Simulation summary

crystal  space group  system  theory  remark  surface energy [J/m²]
(100) tetragonal CsAgCl$_{2}$ surface  -  thickness t = 5.0 Å  PET-OMAD-S (machine-learned potential)  -  0.16
(101) tetragonal Cr$_{8}$Rh surface  I4/mmm  thickness t = 10.8 Å  DFT (PBEsol)  -  3.39
(11$\bar{2}$0) rhombohedral InCrO$_{2}$ surface  R$\bar{3}$m  thickness t = 7.5 Å  SevenNet-l3i5 (machine-learned potential)  -  1.12
(11$\bar{2}$0) NiAs-type MgSe surface  P6$_{3}$/mmc  thickness t = 11.5 Å  DFT (LDA)  doubtful: it includes the strain energy of another functional's geometry  0.74